Computed values

Crystal	Space group	System	Method	Calculated width of the largest electronic gap close to E_F [eV]	Calculated HOMO-LUMO energy gap ΔE_HL [eV]
Pb2ZrTiO6	Pm	neutral O vacancy (next to 2 Ti), 30-atom cell	AM05	1.406	0.790